Calculated properties

Formula, Symmetry, Functional, Remark, Formation energy from the elements [eV/atom]
Zn2In3MnS8, R-3m, PBEsol, -, -0.6
Te4WZr, Cmm2, vdW-DF, doubtful: it includes the strain energy of another functional's geometry, -0.3
Ag3TaSSe3, R3m, PET-OMat-S (machine-learned potential), -, -0.5
C3P2Ta5, R-3m, r²SCAN+SOC, -, -0.8